Pb1 S4 Sr3 (space group P4/mmm), lattice fixed to that of Sr$_3$CaS$_4$
functional: HSE06
calculated band-gap energy: 1.8 eV

Ir1 Pd1 Si1 (space group P4/nmm), lattice fixed to that of IrNiSi
functional: HSE06
calculated band-gap energy: 0.0 eV

Cd2Mn2SSe3 (space group P1), -1.2% uniaxial strain along [001]
functional: AK13
total magnetic moment per atom: 0.0 μB/atom

Co1 S1 Se1 (space group Pmn2$_1$), spins antiparallel between neighbouring (110) planes
functional: optPBE-vdW
mean density of states in a window of roughly ±0.4 eV centred on E$_F$: 0.754 states/eV per atom
maximum atom-resolved spin moment: 0.001 Bohr magnetons

C2 Mg1 (space group P4$_2$/mnm), (001)-plane biaxial strain: +1.6%
functional: PET-OMAD-S (machine-learned potential)
ΔE vs. the undeformed cell: 4.532 meV atom⁻¹
average in-plane stress (tensile positive): 3.449 GPa

Ga2TeS (space group R3m), -3% uniaxial strain along [1-100], other dimensions held
functional: PBEsol+D3(BJ)
ΔE vs. the undeformed cell: 6.711 meV atom⁻¹
uniaxial stress (tension positive): -2.880 GPa

C3 N4 Ti5 Zr2 (space group R3m), (0001)-plane biaxial strain: +1.2%
functional: GFN1-xTB (tight binding)
average in-plane stress (tensile positive): 5.198 GPa

Al3 Cd2 V1 Zn1 (space group C2/m)
functional: r²SCAN
mean density of states in a window of roughly ±0.2 eV centred on E$_F$: 0.304 states/eV per atom

ordered Zr$_{0.5}$Ti$_{0.5}$O$_2$ (space group P-42$_1$m)
functional: G0W0+BSE
binding energy E$_{bind}$ of the lowest momentum-direct exciton: 0.582 eV
BSE refractive index at 589 nm: 2.449
measured: Zr0.5Ti0.5O2 (Pbcn): refractive index = 2.2 (film, at 500 nm)

Al4Ge4Te3S (space group Pm)
functional: PET-OMat-S+D3(BJ) (machine-learned potential)
mean atomic volume: 27 Å³/atom

Fe8 Ir1 (space group I4/mmm)
functional: PBEsol
remark: doubtful
a: 7.386 angstrom
cell length c: 3.519 angstrom
ρ$_{calc}$: 11.06 g cm⁻³
mean nearest-neighbor separation: 2.404 angstrom

Ge6 Si5 Zr1 (space group C222)
functional: PET-OMat-S (machine-learned potential)
mean atomic volume: 23 Å³/atom